Computed values

With HSE06 on r2SCAN geometries, we obtain for an In atom (neighbours O at 2.11, 2.20, 2.22, 2.25, 2.28 and 2.29 Å; nearest metal Ga at 3.28 Å; 6.25 Å from the defect) at an O vacancy with one H 4.3 Å away (charge 0; as H on metal; the missing O was bonded to 3 Ga; the metals nearest to the vacant site are Ga at 1.7 Å, Zn at 2.0 Å, In at 2.1 Å, Ga at 3.1 Å and Zn at 3.4 Å) in non-crystalline In–Ga–Zn oxide with [In]:[Ga]:[Zn] = 1:4:1 (remark: not checked against measurements; a learned potential made the glass; this method's Ga and In couplings were 30 to 70% too small in two measured radicals; the isotropic part lacks core polarization; this form is never the stable one in HSE06) an isotropic ¹¹⁵In hyperfine coupling of 17.6 MHz, a principal ¹¹⁵In hyperfine value (smallest in size) of 17.3 MHz, a principal ¹¹⁵In hyperfine value (middle in size) of 17.6 MHz and a principal ¹¹⁵In hyperfine value (largest in size) of 17.9 MHz.
Calculations on the reaction Zr* + 4 F* + 2 Ga(NMe2)3(g) → Zr vacancy + ZrF2(NMe2)2(g) + 2 GaF(NMe2)2(g) at a top Zr atom (originally bonded to 6 F; already out on the surface, 6.4 Å from its lattice site) on fluorinated monoclinic ZrO2(-111), with 18.0 F per nm² (in a rebuilt form of the surface, 1.33 nm² cell) with r2SCAN+rVV10 (remark: this method missed its lab check on which materials etch; the surface has many rebuilt forms, and lower ones may exist; the surface is metastable, as it has a lower form) yield an overall reaction energy per atom removed of 3.38 eV.
With rev-vdW-DF2, we obtain for the reaction AlH(N(CH3)3)* → AlH* + N(CH3)3* on Al/Cu-terminated θ-CuAl2(101) a Al-N distance in the transition state (breaking bond) of 3.35 Å, a magnitude of the transition state's imaginary frequency (rigid slab) of 32 cm-1, a net Bader charge on the adsorbate in the transition state of 0.34 e and a zero-point correction to the forward barrier of -0.08 eV.
With r2SCAN ΔSCF on HSE06 geometries, we obtain for a Si atom (bonded to 3 O at 1.61 to 1.65 Å and 1 Si at 2.49 Å; 1.2 Å from the defect's centre; 5.6 Å into the amorphous SiO2 from the other interface) at an O vacancy (charge 0; 5.2 Å into the amorphous SiO2 from the interface) in a stack of SiO<sub>2</sub>/Si(001) (model 2) (remark: atoms' shifts narrowly missed their lab check; one small model of the interface; the frozen core made Si's shifts 12% too large in test molecules) a core-level Si 2p binding-energy shift (relative to the same atom without the defect) of -0.66 eV.
Calculations on Al on Si's site next to Zr on Si's site in α-quartz SiO2 (P3221) (net spin 1 μB at charge 0 and 0 μB at charge -1) with DD-r2SCAN (remark: the pair isn't bound at some charges; such values missed their lab check) yield a vertical emission energy if radiative (electron capture at charge 0) of 5.46 eV, a vertical photoionization energy (electron release from charge -1) of 8.79 eV, a vertical emission energy if radiative (hole capture at charge -1) of 1.79 eV and a vertical photoionization energy (hole release from charge 0) of 5.12 eV.
With ωB97M-V/SMD//B3LYP-D4, we obtain for the SiH<sub>2</sub>(SiH<sub>3</sub>)-H cluster (silicon model) with its Si-H bond oxidized by H<sub>2</sub>O<sub>2</sub> and F⁻ in aqueous solution (+3 explicit H2O, [preassociated etchant] = 1 M, stepwise oxidation) (remark: this method missed its lab check) an electronic energy of the reactant complex relative to the separated reactants of -18.9 kJ/mol, an electronic energy of the first transition state relative to the separated reactants (Si-F forms) of 13.4 kJ/mol, an electronic energy of the intermediate relative to the separated reactants (adduct) of 8.2 kJ/mol, an electronic energy of the second transition state relative to the separated reactants (H-O forms, Si-H breaks, O-O breaks and H transfer) of 90.9 kJ/mol and an electronic energy of the product complex relative to the separated reactants of -446.5 kJ/mol.
With PBEsol, we obtain for V/N co-substituted polar orthorhombic ZrO<sub>2</sub>, V at 6.25% of the cation sublattice and N at 3.12% of the anion sublattice (at zero stress, single quasirandom Zr<sub>30</sub>V<sub>2</sub>O<sub>62</sub>N<sub>2</sub> supercell without domain walls, tensor axes: 1 long axis, 3 along P (P = 0 in fluorite)) (remark: not checked against measurements) a piezoelectric constant e31 of -2.34 C/m², a piezoelectric constant e32 of -2.14 C/m², a piezoelectric constant e15 of -0.43 C/m² and a piezoelectric constant e24 of 0.77 C/m².
Calculations on 2H-MoSe2 (P63/mmc) with V on 4.17% of the Mo sites (6.7×10²⁰ cm⁻³) (bulk layered crystal, periodic array of neutral dopants, at the undoped r2SCAN+rVV10 lattice, no spin-orbit coupling) with r2SCAN on r2SCAN+rVV10 geometries (remark: not checked against measurements) yield an energy of the conduction valley at 0.25 of the way from K to H relative to the band edge (undoped host) of 0.179 eV, a change on doping in the energy of the conduction valley at 0.25 of the way from K to H relative to the band edge of -0.023 eV, a depth of the valence valley at K below the valence band edge (undoped host) of 0.323 eV and a change on doping in the depth of the valence valley at K below the valence band edge of -0.066 eV.
Calculations on gaseous IrOBr4 (name: tetrabromooxoiridium) with G0W0@ωB97X-D3(BJ)//ωB97X-D3(BJ) (remark: not checked against measurements) yield a binding energy of occupied level 7 (counted from the highest, with levels of like energy grouped) of 10.9 eV, a binding energy of occupied level 8 (counted from the highest, with levels of like energy grouped) of 11.7 eV, a binding energy of occupied level 9 (counted from the highest, with levels of like energy grouped) of 12.5 eV, a binding energy of occupied level 10 (counted from the highest, with levels of like energy grouped) of 13.0 eV, a binding energy of occupied level 11 (counted from the highest, with levels of like energy grouped) of 13.1 eV and a binding energy of occupied level 12 (counted from the highest, with levels of like energy grouped) of 13.2 eV.
With RPBE//rev-vdW-DF2, we obtain for the surface reaction OC(O)CCO_ads → CC(O)O_ads + CO_ads over Ir(100) an activation barrier from the adsorbed reactant of 0.48 eV.
With HSE06 on r2SCAN geometries, we obtain for an O atom (bonded to 2 In and 1 Ga; 3.49 Å from the defect) at interstitial H (charge +1; as a hydroxyl; nearest metals Ga at 2.5 Å, Ga at 2.6 Å, Ga at 2.8 Å, Ga at 2.9 Å and In at 3.1 Å) in amorphous oxide of In and Ga in the atomic ratio 1:2 (remark: such values missed their lab check; a learned potential made the glass; includes a lasting rearrangement of the glass) a quadrupole coupling C_Q of ¹⁷O of 6.42 MHz.
Calculations on the band of the symmetric C-H stretch of CH3 bonded to N (one mode per cell) at the reacting site after the step SiMe3(NMe2) → SiMe3* + NMe2* on clean InP(110) (1.5 nm² per periodic cell) with r2SCAN+rVV10 (remark: the product may have lower forms) yield a harmonic wavenumber of 2895 cm-1, an anharmonic wavenumber (Morse estimate) of 2763 cm-1 and a harmonic wavenumber with D in place of H of 2080 cm-1.
With PBEsol on r2SCAN+rVV10 geometries, we obtain for a free-standing (0001) film of 4 cation layers cut from hexagonal (P-3m1) La2O3 (indexed on a 3.9 × 3.9 × 6.1 Å cell, 2×2 cell, with 1 × (O replaced by 2 F) on each face per 53 Å² cell) (remark: not checked against measurements; it may have no barrier to the lower form; only metastable) a surface energy (mean of both faces, relative to the crystal and free HF and H2O at 0 K) of 0.1 J/m2, an energy relative to the bulk hexagonal (P-3m1) phase and free HF and H2O at 0 K of 58.3 meV per cation, an energy change from the bare film (per O replaced by 2 F, taking up HF and giving off H2O, negative if favorable) of -2.182 eV and a magnitude of the difference between its faces' vacuum levels of 0.06 eV.
Calculations on a Zn atom (with a share of the trapped electrons; neighbours O at 1.96, 1.96 and 2.19 Å; nearest metal Ga at 2.51 Å; 1.58 Å from the defect) at an O vacancy holding one H (charge -1; as H on metal; the missing O was bonded to 1 Ga and 2 Zn; nearest metals Zn at 1.6 Å, Ga at 1.7 Å, Zn at 2.1 Å, Zn at 3.2 Å and Ga at 3.3 Å) in amorphous In-Ga-Zn oxide (In:Ga:Zn = 1:1:2) with LAK on r2SCAN geometries (remark: such values missed their lab check; a learned potential made the glass; it may ionize in a larger cell; metals trap two of the electrons, and in HSE06 such forms are almost never as stable as charge +1) yield a quadrupole coupling C_Q of ⁶⁷Zn of 21.8 MHz and a field-gradient asymmetry η of 0.24.
With LAK on r2SCAN geometries, we obtain for a Ga atom (with a share of the trapped electrons; neighbours O at 1.86, 1.91 and 1.96 Å; nearest metal In at 2.78 Å; 4.8 Å from the defect) at an O vacancy holding one H (charge -1; as H on metal; the missing O was bonded to 3 In; nearest metals In at 2.0 Å, In at 2.1 Å, In at 2.3 Å, In at 3.1 Å and In at 3.3 Å) in amorphous In-Ga-Zn oxide (In:Ga:Zn = 4:1:1) (remark: such values missed their lab check; a learned potential made the glass; metals trap two of the electrons, and in HSE06 such forms are almost never as stable as charge +1; includes a lasting rearrangement of the glass) a quadrupole coupling C_Q of ⁷¹Ga of 17.3 MHz and a field-gradient asymmetry η of 0.74.
Calculations on a neutral Ga atom on In's site in clean InAs(001)-β2(2×4) (2.96 nm² cell) with HSE06-D3(BJ)//r2SCAN+rVV10 (remark: r2SCAN+rVV10 missed its lab check) yield a segregation energy from the sixth atomic layer to the second atomic layer (a fourfold site) (negative if favourable) of 0.15 eV, a segregation energy from the sixth atomic layer to the second atomic layer (a threefold site) (negative if favourable) of 0.12 eV and a segregation energy from the sixth atomic layer to the fourth atomic layer (negative if favourable) of -0.02 eV.
With PBE0-D3(BJ)//ωB97X-D3(BJ), we obtain for the post-reaction complex of the gas-phase protolysis WF<sub>6</sub> + CH<sub>3</sub>C(O)OH → W(CH<sub>3</sub>C(O)O)F<sub>5</sub> + HF (multiplicity = 1) (remark: not checked against measurements) an enthalpy at 298 K relative to the separated reactants of 18.5 kJ/mol.
Calculations on the INT3 species formed when water cleaves the Si-O bond of the SiO<sub>2</sub> cluster model SiF<sub>3</sub>-OSi(OH)<sub>3</sub> in aqueous solution (4 further explicit waters, in pure water, associative path; at this point: adduct) with ωB97M-V/SMD//B3LYP-D4 yield a Si-O Wiberg bond order (bond to the leaving group) of 0.39, an intrinsic atomic orbital charge on the central Si of 2.03 e and an intrinsic atomic orbital charge on the leaving O of -0.88 e.
Calculations on an O atom (neighbours In at 2.05 Å (which has 5 O), Zn at 2.05 Å (4 O), Zn at 2.06 Å (4 O), In at 2.16 Å (5 O); 2.5 Å from the defect) at an O vacancy (charge +2; the missing O was bonded to 2 In and 2 Zn; nearest metals In at 2.3 Å, In at 2.5 Å, Zn at 2.5 Å, Zn at 2.7 Å and Zn at 2.8 Å) in amorphous In-Ga-Zn oxide (In:Ga:Zn = 5:1:3) with r2SCAN with half a core hole (remark: such values missed their lab check; a learned potential made the glass; includes a lasting rearrangement of the glass) yield a shift of the onset of the O K-edge absorption (relative to the same atom without the defect) of 0.43 eV and a shift of the centroid of the O K-edge absorption (relative to the same atom without the defect) of -0.24 eV.
With PW6B95-D3(BJ)//ωB97X-D3(BJ), we obtain for the gas-phase protolysis Ti(OH)3F + H2O → Ti(OH)4 + HF (remark: the same calculation in ωB97M-V missed its lab check on activation energies; the saddle lies below the separated products) an activation enthalpy at 298 K (from separated reactants, singlet path) of 33.5 kJ/mol.
With r2SCAN on r2SCAN+rVV10 geometries, we obtain for a surface Ti atom (bonded to 5 N, and to Cl and W of the adsorbate; level with the adsorbate-free surface's top heavy atom) beside reacted WCl6 (split into Cl4W (on N and Ti) and 2 × Cl (on Ti)) on clean TiN(100) surface (surface coverage 0.86 nm⁻²) (remark: other products may be lower) a Bader charge of Ti (ground state) of 1.77 e and a Bader charge of Ti (with the core hole, counting its charge) of 1.41 e.
Calculations on O-vacancy defect in an a-In-Ga-O film composition of In:Ga = 2:1 (atomic) (5-site average, 3 In + 1 Ga around O, E<sub>F</sub> = E<sub>CBM</sub>, chemical potential from ½O<sub>2</sub>) with HSE06 (remark: a learned potential made the glass; not checked against measurements) yield a formation energy (charge +2) of 2.42 eV.
Calculations on Zn on Ta's site at the 1/2⟨111⟩ edge dislocation in Ta (Im-3m) (Burgers vector 1/2⟨111⟩, line along ⟨112⟩, glide plane (110), one defect per 8.0 Å of line) with RPBE on PBEsol geometries (remark: the same calculation in r2SCAN missed its lab check) yield a binding energy to the dislocation (positive if they attract) of 0.54 eV.
Calculations on interstitial O near the a-HfO<sub>2</sub>/a-Al<sub>2</sub>O<sub>3</sub> interface (4.4 Å deep in the a-HfO<sub>2</sub> layer measured from interface 2, with bonds to 1 Hf and 2 O when charged +2, and to 3 Hf when charged -2) with r²SCAN (remark: one site in one model; not converged with the cell's size; the same calculation in HSE06 missed its lab check) yield an effective correlation energy U (charge 0) of 0.88 eV and an effective correlation energy U (charge -1) of -0.78 eV.
With r2SCAN on HSE06 geometries, we obtain for a defect pair of Ti substituting for Si and Cl substituting for C in 4H-SiC (No. 186) (4H polytype, charge -1, spin 1, on the quasi-cubic site of C and the quasi-cubic site of Si, about Cs symmetry, nucleus: Cl with 2 Si at 2.22 Å and 1 Ti at 2.37 Å, part of the defect, 2.37 Å from the atom with the most spin) (remark: the isotropic part lacks core polarization; in a test radical the isotropic part was over 25% off the all-electron value) an isotropic ³⁵Cl hyperfine coupling a of -0.69 MHz and an axial ³⁵Cl hyperfine coupling b (A∥ = a + 2b) of 0.49 MHz.
With PBEsol at r2SCAN's lattice, we obtain for a defect pair of O at an interstitial site and B substituting for Ge in zincblende Si<sub>0.5</sub>Ge<sub>0.5</sub> (an ordered alloy, charge -1, Cs symmetry, local vibrational mode: the 3rd highest of 11, an asymmetric Si-B-Si stretch) a harmonic wavenumber (64-site cell, one k-point) of 610 cm-1.
With HSE06 on r2SCAN geometries, we obtain for an O atom (bonded to 2 Ga and 1 Zn; 2.65 Å from the defect) at interstitial H (charge -1; as a hydroxyl; nearest metals Zn at 2.5 Å, Ga at 2.5 Å, Zn at 2.6 Å, Ga at 2.8 Å and Ga at 3.0 Å) in amorphous oxide of Ga and Zn in the atomic ratio 5:1 (remark: such values missed their lab check; a learned potential made the glass; metals trap two of the electrons) a quadrupole coupling C_Q of ¹⁷O of 5.69 MHz.
Calculations on an O atom (neighbours Ga at 1.95 Å (which has 5 O), In at 2.10 Å (5 O), Zn at 2.13 Å (4 O), Zn at 2.13 Å (4 O); 3.1 Å from the defect) at an O vacancy holding one H (charge +1; as H on metal; the missing O was bonded to 3 In and 1 Zn; nearest metals In at 2.2 Å, In at 2.5 Å, Zn at 2.5 Å, In at 2.5 Å and In at 3.0 Å) in non-crystalline In–Ga–Zn oxide with [In]:[Ga]:[Zn] = 1:3:6 with HSE06 on r2SCAN geometries (remark: such values missed their lab check; a learned potential made the glass) yield a quadrupole coupling C_Q of ¹⁷O of -2.28 MHz and a field-gradient asymmetry η of 0.20.
With HSE06 on r2SCAN geometries, we obtain for an H atom (neighbours Zn at 1.68 Å (which has 3 O), Zn at 1.69 Å (3 O); nearest O at 2.70 and 2.91 Å) at an O vacancy holding two H (charge +2; as one H on metal and a hydroxyl; the missing O was bonded to 4 Zn; nearest metals Zn at 1.8 Å, Zn at 1.9 Å, Zn at 2.1 Å, Zn at 2.4 Å and Zn at 3.4 Å) in amorphous oxide of Ga and Zn in the atomic ratio 1:2 (remark: such values missed their lab check, which had only other elements; a learned potential made the glass) a quadrupole coupling C_Q of ²H of 0.052 MHz and a field-gradient asymmetry η of 0.72.
Calculations on Sb substituting for Te in Te1 Zn1 (No. 216) (defect charge -1, carrier-phonon scattering not included) with r2SCAN + T-matrix and Boltzmann transport (remark: this method missed its lab check on dopants that give free carriers; the defect's scattering is probably a little low; the change in the bonds probably reaches beyond the atoms calculated) yield a threshold defect concentration (lowering the lattice thermal conductivity at 300 K by 10%) of 2.5e+20 cm⁻³.
With HSE06, we obtain for a defect pair of Mn substituting for Ga and Ge substituting for Ga in wurtzite GaN (charge +1, spin 2, about C1 symmetry, nucleus: Ga with 4 N at 1.94 to 1.95 Å, 3.16 Å from the atom with the most spin) a quadrupole coupling eQVzz/h of ⁶⁹Ga of 2.96 MHz, a field-gradient asymmetry η of 0.81, a net spin on the atom (in its Voronoi cell) of 0.011 electrons, a net s spin on the atom (in its PAW sphere) of 0.003 electrons, a net p spin on the atom (in its PAW sphere) of 0.005 electrons and a net d spin on the atom (in its PAW sphere) of 0.002 electrons.
Calculations on a defect pair of Ti substituting for Zr and La substituting for Zr in monoclinic ZrO<sub>2</sub> (energetically preferred configuration in each charge state) with HSE06 (remark: the supercell may bias an open shell's anisotropy; not checked against measurements) yield a change in formation energy at a hydrostatic volume change of -1.5% (charge -2, Fermi level at the valence band top) of 242 meV, a change in formation energy at a hydrostatic volume change of +1.5% (charge -2, Fermi level at the valence band top) of -227 meV, a change in formation energy at -2% biaxial strain in the (001) plane (charge -2, Fermi level at the valence band top) of 489 meV, a change in formation energy at +2% biaxial strain in the (001) plane (charge -2, Fermi level at the valence band top) of -451 meV, a change in formation energy at -1% strain under uniaxial stress along [100] (charge -2, Fermi level at the valence band top) of 130 meV and a change in formation energy at +1% strain under uniaxial stress along [100] (charge -2, Fermi level at the valence band top) of -135 meV.